Simulation summary

[r2SCAN meta-GGA] RbIO3 (rubidium iodate) (Pmn21) (remark: doubtful: two programs disagree under PBEsol): formation energy per atom = -1.05 eV/atom
[DFT-LDA] BeZnSe2 (Pmc21) (remark: doubtful: it includes the strain energy of another functional's geometry): formation energy per atom = -0.71 eV/atom
[GGA-PBEsol] ordered Hg0.2Zn0.8S0.6Te0.4 (Cm): formation energy per atom = -0.52 eV/atom
[r2SCAN meta-GGA] BaSr2Mg2In2 (R-3m): formation energy per atom = -0.35 eV/atom
[r2SCAN meta-GGA] La3NTeSe (P21/m): formation energy per atom = -1.85 eV/atom
[r2SCAN meta-GGA] AuSn5Sb4 (I4/mmm): formation energy per atom = 0.03 eV/atom
[SevenNet-0 (machine-learned potential)] ordered Hf0.5Zr0.5N (C2/m): formation energy per atom = -1.72 eV/atom
[HSE06 hybrid DFT] Ru5Rh3Pt2 (P3m1): formation energy per atom = 0.02 eV/atom
[HSE06 hybrid DFT] ordered Zn2Si0.5Ge0.5O4 (I-4): formation energy per atom = -1.93 eV/atom
[DFT-LDA] V2WMo2 (R-3m) (remark: doubtful: it includes the strain energy of another functional's geometry): formation energy per atom = -0.10 eV/atom
[HSE06 hybrid DFT] Mg2Ag3PdZn2 (Fmmm): formation energy per atom = -0.29 eV/atom
[GGA-PBEsol] WIr2Al (P4/mmm): formation energy per atom = -0.61 eV/atom